First-principles data

1. SmBi₂O₄Cl (space group P4/mmm): r²SCAN hole eff. mass (ab plane) 0.99 m₀, effective mass of holes in the c direction 1.6 m₀
2. MgFeTiO4 (space group P4122): r2SCAN+U hole eff. mass (ab plane) 34 m₀, effective mass of holes in the c direction 14 m₀
3. Nb₂VO₆ (space group P4₂/mnm): r2SCAN+U hole eff. mass (ab plane) 5.1 m₀, effective mass of holes in the c direction 3.1 m₀
4. C14H16N2O8Zn (space group P-1): r2SCAN+rVV10 hole mass 9° off [011̄] 0.45 m₀, hole effective mass mh* at 25° from [010] 4.6 m₀, mh* (3° from a*) 40 m₀
5. Rb₃LaPm₂Te₆ (space group C2/m): r2SCAN+rVV10 mh* along b 0.45 m₀, mh* along a 0.45 m₀, out-of-plane hole effective mass (⊥ ab) 2.5 m₀
6. K2FeF5 (space group Pnma): r2SCAN+U mh* along b 15 m₀
7. Ba₂TeS (space group R3m): r2SCAN+rVV10 hole eff. mass (ab plane) 1.3 m₀, effective mass of holes in the c direction 14 m₀
8. Ba₂IrO₄ (space group P4/mmm): r²SCAN hole eff. mass (ab plane) 9.8 m₀, effective mass of holes in the c direction 26 m₀
9. AgCuIn₂Te₄ (space group I4̄2m): r2SCAN+rVV10 hole eff. mass (ab plane) 0.48 m₀, effective mass of holes in the c direction 0.48 m₀
10. TlHBr2 (space group I4/mcm): r2SCAN+rVV10 hole eff. mass (ab plane) 0.58 m₀, effective mass of holes in the c direction 0.60 m₀
11. Ag₂GaAlO₄ (space group P3̄m1): r²SCAN hole eff. mass (ab plane) 1.8 m₀, effective mass of holes in the c direction 3.2 m₀
12. Ca₃Sn₂Si₄O₁₄ (space group C2/c): r²SCAN effective mass of holes in the c direction 5.0 m₀, mh* along b 24 m₀
13. FePoBr6 (space group P-1): r2SCAN+U+rVV10 mh* (14° from c*) 2.3 m₀, mh* (12° from b*) 11 m₀, effective hole mass along a direction 11° from the a axis 13 m₀
14. CaGeS₂ (space group Pmc2₁): r²SCAN mh* along b 0.35 m₀, mh* along a 0.64 m₀, effective mass of holes in the c direction 0.92 m₀
15. AgNbMoO₆ (space group P3̄1c): r²SCAN hole eff. mass (ab plane) 1.4 m₀, effective mass of holes in the c direction 0.74 m₀
16. CsYSeS (space group P6₃mc): r2SCAN+rVV10 hole eff. mass (ab plane) 0.72 m₀, effective mass of holes in the c direction 49 m₀
17. C₈H₁₄N₄O₆P₂ (space group P1̄): r2SCAN+rVV10 mh* along a 3.0 m₀
18. CrMoSe₂S₂ (space group P6̄m2): r2SCAN+rVV10 hole eff. mass (ab plane) 1.1 m₀, effective mass of holes in the c direction 0.71 m₀
19. Ba2Ag2ZnO2Se2 (space group Cmce): r²SCAN effective mass of holes in the c direction 0.65 m₀, mh* along b 0.66 m₀, mh* along a 6.9 m₀
20. Ra₃SrSn₂O₆ (space group P3̄m1): r²SCAN hole eff. mass (ab plane) 0.81 m₀, effective mass of holes in the c direction 3.7 m₀
21. RbZn₄AsP₂ (space group P4/mmm): r²SCAN hole eff. mass (ab plane) 0.38 m₀, effective mass of holes in the c direction 24 m₀
22. C₁₆H₂₀N₂O₂ (space group P1): r2SCAN+rVV10 hole mass 2° off [11̄0] 8.6 m₀, hole mass 4° off [110] 36 m₀
23. CsLiThBr₆ (space group P3̄1c): r2SCAN+rVV10 hole eff. mass (ab plane) 9.8 m₀, effective mass of holes in the c direction 21 m₀
24. KFePdO₄ (space group P2/m): r2SCAN+U mh* along b 0.83 m₀, mh* along a 12 m₀